Task: estimate the r2SCAN molecular dynamics result for one impact of a neutral 25 eV H atom on rearranged form of amorphous SiO2 with F (incident along the normal, on a line that passes 0.56 Å from F 1.4 Å below the top and 0.92 Å from Si 2.3 Å below the top, slab at 0 K, depths below the host's highest atom, negative above it) (remark: one trajectory, not a mean; a learned potential made the glass).
Answer: total kinetic energy of the slab atoms after 68.4 fs 6.84 eV

Q: What does r2SCAN molecular dynamics give for one impact of a neutral 50 eV Ar atom on uncovered W(110) substrate (incident at 55° from the normal, on a line that passes 1.26 Å from W at the top and 1.01 Å from W at the top, slab at 0 K, depths below the host's highest atom, negative above it) (remark: one trajectory, not a mean)?
A: The total kinetic energy of the slab atoms after 74.8 fs is 4.89 eV, the total kinetic energy of the slab atoms after 115.4 fs is 3.14 eV and the total kinetic energy of the slab atoms after 157.4 fs is 3.28 eV.

Q: What does r2SCAN molecular dynamics give for one impact of a neutral 25 eV F atom on single free layer of graphene (incident along the normal, on a line that passes 1.10 Å from C at the top and 1.11 Å from C at the top, slab at 0 K, depths below the host's highest atom, negative above it) (remark: one trajectory, not a mean)?
A: The total kinetic energy of the slab atoms after 0.6 fs is 0.00 eV, the total kinetic energy of the slab atoms after 4.4 fs is 0.00 eV, the total kinetic energy of the slab atoms after 8.2 fs is 0.03 eV, the total kinetic energy of the slab atoms after 12.9 fs is 0.88 eV, the total kinetic energy of the slab atoms after 14.8 fs is 2.40 eV and the total kinetic energy of the slab atoms after 21.4 fs is 10.26 eV.

Q: What does r2SCAN molecular dynamics give for one impact of a neutral 15 eV Ar atom on chlorinated m-HfO2(-111) with 2.3 singly coordinated and 6.9 bridging Cl per nm² (incident along the normal, aimed at a point 0.1 Å from the middle of the widest gap between the top atoms, on a line that passes 0.14 Å from O 0.6 Å below the top and 1.89 Å from Hf 0.1 Å below the top, slab at 0 K, depths below the host's highest atom, negative above it) (remark: the total energy wasn't well conserved; one trajectory, not a mean)?
A: The total kinetic energy of the slab atoms after 53.7 fs is 3.88 eV, the total kinetic energy of the slab atoms after 58.9 fs is 5.02 eV, the total kinetic energy of the slab atoms after 132.3 fs is 4.16 eV, the total kinetic energy of the slab atoms after 195.3 fs is 6.18 eV, the total kinetic energy of the slab atoms after 219.3 fs is 5.76 eV and the total kinetic energy of the slab atoms after 267.3 fs is 6.35 eV.